Within HSE06, the Al_Hf–Si_Hf complex in ordered Hf0.5Zr0.5O2 (Pc, #7) (polar orthorhombic phase, Hf and Zr in alternate (001) planes, charge 0, spin 1/2, about C1 symmetry, nucleus: Zr with 7 O at 2.05 to 2.32 Å, 3.44 Å from the atom with the most spin) (remark: a lower, rearranged state exists; the isotropic part lacks core polarization) is found to have an axial ⁹¹Zr hyperfine coupling b (A∥ = a + 2b) of -0.35 MHz.
The S_N–Va_N complex in wurtzite AlN (P63mc, #186) (charge +1, spin 1/2, about C1 symmetry, nucleus: Al with 3 N at 1.87 to 1.91 Å, 3.11 Å from the atom with the most spin) was studied in DD-PBE0 on HSE06 geometries (remark: the isotropic part lacks core polarization), where its isotropic ²⁷Al hyperfine coupling a equals 188 MHz and its axial ²⁷Al hyperfine coupling b (A∥ = a + 2b) equals 12.9 MHz.
Within r2SCAN+rVV10, the reaction N-H* + BF3 → N-BF2* + HF (first ligand exchange) on (0001) surface of β-Si3N4 covered with NH2 (6.0 nm⁻²) and NH (6.0 nm⁻²) (slab area 1.50 nm² per cell) is found to have a length of the new B-N bond in the product of 1.39 Å.
Within HSEsol, Sn on Hf's site next to Sn on Hf's site in monoclinic HfO2 (P21/c) (in its lowest form at each charge) (remark: the supercell may bias an open shell's anisotropy; not checked against measurements) is found to have a slope of the formation energy with tensile biaxial strain in the (001) plane (charge +1, Fermi level at the valence band top) of 35 meV/% and a slope of the formation energy with tensile strain under uniaxial stress along [100] (charge +1, Fermi level at the valence band top) of 8 meV/%.
a single Ru adatom at a B step (with a triangular microfacet), with Ni in every third site of its edge, of Ru(0001) was studied in PBEsol (remark: the same calculation in r2SCAN+rVV10 missed its lab check on metal adatoms; functionals disagree on its spin; the added element's arrangement is assumed), where its adsorption energy at the step's foot, from the free atom (negative if bound) equals -6.816 eV.
Within r2SCAN molecular dynamics, the recoil ejection of OSiF2(OH) from the surface of non-crystalline SiO2 with free OH, rearranged, then with added HF at an areal density of 5.5 nm⁻² (single trajectory, recoil energy 14.4 eV, whole OSiF2(OH) group kicked along the outward surface normal, 1 O–Si bond to the surface, group's O atom 2.54 Å below the topmost atom, 1.45 nm² cell, 0 K) (remark: a learned potential made the glass) is found to have a kinetic energy of the OSiF2(OH) along the normal (at 10.3 fs) of 12.23 eV, a kinetic energy of the OSiF2(OH) along the normal (at 20.8 fs) of 9.51 eV, a kinetic energy of the OSiF2(OH) along the normal (at 34.3 fs) of 6.46 eV, a kinetic energy of the OSiF2(OH) along the normal (at 49.3 fs) of 3.76 eV, a kinetic energy of the OSiF2(OH) along the normal (at 71.8 fs) of 1.70 eV and a kinetic energy of the OSiF2(OH) along the normal (at 101.8 fs) of 1.34 eV.
An O atom (bonded to 2 In and 2 Zn; 2.98 Å from the defect) at an O vacancy (charge 0; the missing O was bonded to 2 In and 1 Zn; nearest metals In at 2.0 Å, Zn at 2.3 Å, In at 2.6 Å, Zn at 2.6 Å and In at 3.0 Å) in amorphous mixed oxide of indium, gallium and zinc in the atomic proportions 2:1:3 was studied in r2SCAN (remark: such values missed their lab check; a learned potential made the glass; it may ionize in a larger cell), where its quadrupole coupling C_Q of ¹⁷O equals 3.43 MHz and its field-gradient asymmetry η equals 0.11.
An O atom (in HO3; bonded to H and O) of reacted O3 (turned into HO3 (with H from the slab, on Ge)) on germanium (100) surface in the 2×1 reconstruction with one hydrogen atom bonded to each dimer atom (surface concentration Γ = 0.78 nm⁻²) was studied in r2SCAN on r2SCAN+rVV10 geometries (remark: other products may be lower; less sure, as electrons probably drifted into a level that the hole pulls down), where its Bader charge of O (with the core hole, counting its charge) equals -0.41 e and its adsorbate's gain of Bader electrons with the core hole (which overstates the charge transfer) equals 0.34.
Si-C bond oxidation of SiF3-CH2SiH3 (cluster model for SiC or SiCO) by aqueous H2O2 (extra explicit H2O: 3, etchant: 1 mol/L, reaction type: multistep oxidation) was studied in DLPNO-CCSD(T)/CBS//B3LYP-D4 plus ωB97M-V/SMD solvation (remark: this method missed its lab check; in ωB97M-V/SMD it lies below a neighboring minimum, so is no barrier from that side), where its Gibbs energy of the first transition state relative to the separated reactants (Si-O forms and H transfer, 25 °C) equals 58.0 kJ/mol.
Within binary-encounter-Bethe (BEB) theory on Hartree-Fock orbitals with an ωB97M-V threshold, gaseous S(NEtMe)2 (name: bis(ethylmethylamido)sulfur) (remark: this method missed its lab check) is found to have a peak total electron-impact ionization cross section of 23.8 Å².
the reaction of AlH(CH3)2 with PH3 to form AlH(CH3)(PH2) and CH4 in the gas phase was studied in ωB97M-V//ωB97X-D3(BJ), where its Eckart tunneling factor at the highest transition state (100 °C) equals 3.7, its Eckart tunneling factor at the highest transition state (200 °C) equals 2.1, its Eckart tunneling factor at the highest transition state (300 °C) equals 1.6 and its Eckart tunneling factor at the highest transition state (400 °C) equals 1.4.
Within PBE0-D3(BJ)/SMD//B3LYP-D4 with 12 explicit outer waters, the complexation reaction [Rh(H2O)6]³⁺ + C2H8N2 = [Rh(C2H8N2)(H2O)4]³⁺ + 2 H2O in water (ligand, in any protonation state: ethylenediamine) (remark: the same calculation in ωB97M-V/SMD missed its lab check; the method's mean absolute error on like measurements is 3.3 log units; a structure keeps a stray imaginary mode) is found to have a log10 of the binding constant at 25 °C of 28.7.
Within PBE0-D3(BJ)/SMD//B3LYP-D4, the aqueous Si(OSiH3)(OH)2-OSiH3 + F⁻ reaction (Si–O cleavage, SiO2 cluster model) (associative pathway, 6 additional explicit waters, etchant concentration 1 mol/L) (remark: this method missed its lab check) is found to have a Gibbs energy barrier at 25 °C (largest rise from the reactants or any minimum reached first) of 59.4 kJ/mol and a log10 of the Eyring rate per bond in s⁻¹ (25 °C, 1 mol/L of etchant) of 2.4.
The reaction Ca* + 2 Htfac(g) → Ca vacancy holding 2 H + Ca(tfac)2(g) (tfac = trifluoroacetylacetonate) at a top Ca atom (originally bonded to 5 O) on bare CaO(100) (1.37 nm² cell) was studied in r2SCAN+rVV10 (remark: this method missed its lab check on which materials etch), where its overall reaction energy per atom removed equals -0.74 eV.
Interstitial Ti in diamond cubic Si (Fd-3m) (charge 0, spin 1, about C3v symmetry, nucleus: Si with 4 Si at 2.35 to 2.42 Å and 1 Ti at 2.75 Å, 2.75 Å from the atom with the most spin, mean of 3 alike) was studied in HSE06 (remark: the ground state is unsure; the isotropic part lacks core polarization), where its isotropic ²⁹Si hyperfine coupling a equals -0.73 MHz and its axial ²⁹Si hyperfine coupling b (A∥ = a + 2b) equals -5.12 MHz.
the second intermediate in the aqueous cleavage of the Si-N bond of Si(NHSiH3)(NH2)2-NH2 (a cluster model of silicon nitride) by two HF (3 further explicit waters, etchant at 1 mol/L, its parts already together, associative path; at this point: adduct) was studied in ωB97M-V/SMD//B3LYP-D4, where its Si-N Wiberg bond order (bond to the leaving group) equals 0.73, its intrinsic atomic orbital charge on the central Si equals 1.77 e, its intrinsic atomic orbital charge on the leaving N equals -1.00 e and its Si-F Wiberg bond order (new bond) equals 0.47.